Q: What does r2SCAN+rVV10 give for orthorhombic CuFe4S4 (Pmmn, #59)?
A: The largest atomic moment is 3.00 μB, the magnetisation is 0.00 T and the lead of parallel spins over the best other order is -184 meV per magnetic atom.